1. ordered In₀.₇₅Ga₀.₂₅Sb in Pm, monoclinic: PBEsol computed VBM–CBM gap 0.0 eV